With DFT-HSE06, we obtain for β-Y2Si2O7 (space group C2/m) a calculated E_gap of 6.62 eV. Calculations on ZnAl4As4Se (space group Pmn21) with DFT-r2SCAN yield an average volume per atom of 22.8 A^3/atom.